Crystal	System	Functional	W 5d character of the added electron's orbital in the geometry-optimised anion [%]	H 1s character of the added electron's orbital in the geometry-optimised anion [%]	rms radius of the added electron's orbital at the anion equilibrium geometry [Å]
gaseous W(O)Et4	name: tetraethyloxotungsten	ωB97M-V//ωB97X-D3(BJ)	89	8	1.5